{"compound": "YSeF", "space_group": "P6̄m2, No. 187", "method": "WC", "ΔHf [eV atom⁻¹]": -2.92}
{"compound": "MgCd₂SeTe₂", "space_group": "Cm, No. 8", "system": "Mg_Cd× (site 3 of 4), 36-atom cell, chemical potentials of the pure elements", "method": "GGA-PBEsol", "formation enthalpy [eV]": -1.07}
{"compound": "Fe4SiGe3", "space_group": "Im-3m", "method": "MACE-MPA-0 (machine-learned potential)", "ΔHf [eV atom⁻¹]": -0.07}
{"compound": "Cr", "space_group": "Pm-3n", "system": "(001) surface, 8.4 Å film", "method": "HSE06", "calculated electronic band gap [eV]": 0.00, "experimental value": "bulk Cr (phase not stated): band gap = 0 eV (metallic, no gap)"}
{"compound": "TiTaMoRu", "space_group": "F4̄3m, No. 216", "system": "Hf_Mo, substitution level 1/8", "method": "r²SCAN", "unit-cell parameter a [Å]": 6.314, "mean dopant–neighbour distance over the 8 closest atoms [Å]": 2.830, "ΔV/V (per-atom volumes) [%]": 1.197}
{"compound": "La₂Ni₃Ga₂", "space_group": "P2₁/m, No. 11", "system": "Va_Ni× (6-fold site), 28-atom cell, chemical potentials of the pure elements", "method": "GGA-PBEsol", "formation enthalpy [eV]": 1.15}
{"compound": "InGa₂Sb₃", "space_group": "Cmc2₁, No. 36", "method": "HSE06", "calculated Eg^dir [eV]": 0.446}
{"compound": "Zr₅AgIn₄", "space_group": "P4/mmm, No. 123", "method": "MACE-MPA-0 (machine-learned potential)", "Voigt–Reuss–Hill shear modulus [GPa]": 43.54, "Hill Young's modulus EH [GPa]": 113.8, "elastic stiffness constant C11 [GPa]": 148.7, "elastic stiffness constant C12 [GPa]": 63.91, "elastic stiffness constant C13 [GPa]": 80.66, "elastic stiffness constant C33 [GPa]": 132.5}
{"compound": "PtNi₅Sn₂", "space_group": "I4/mmm, No. 139", "system": "Pb_Sn, substitution level 1/8", "method": "r²SCAN", "substitution energy E_sub [eV]": 1.23}
{"compound": "Lu2Ni2In", "space_group": "P4/mbm", "method": "GGA-PBEsol", "average DOS within approximately ±0.4 eV of the Fermi level [states/eV per atom]": 0.681}
{"compound": "Cs2MnF2Cl4", "space_group": "I4/mmm", "method": "HISS", "largest local spin magnetic moment μ_spin [Bohr magnetons]": 2.909}
{"compound": "NaP2SbS6", "space_group": "P21", "system": "Ge substituting for P (site 1 of 2), 1 in 8", "method": "LDA", "remark": "doubtful: it includes the strain energy of another functional's geometry", "substitution energy E_sub [eV]": 1.23}
{"compound": "Ga₄Al₂AsSb₅", "space_group": "P3m1, No. 156", "system": "Bi_Sb (site 3 of 5), substitution level 1/20", "method": "r2SCAN+D4+SOC", "substitution energy E_sub [eV]": 0.66}
{"compound": "IrRh3", "space_group": "Pm-3m", "system": "(111) surface, 10.9 Å film", "method": "GGA-PBEsol", "calculated electronic band gap [eV]": 0.00}
{"compound": "Pu₂Rh₂In", "space_group": "P4/mbm, No. 127", "method": "GGA-PBEsol", "ΔHf [eV atom⁻¹]": -0.59}
{"compound": "MgZr₂In", "space_group": "P4/mmm, No. 123", "system": "Pb_Mg, substitution level 1/8", "method": "SOGGA", "remark": "doubtful: it includes the strain energy of another functional's geometry", "substitution energy E_sub [eV]": -0.38}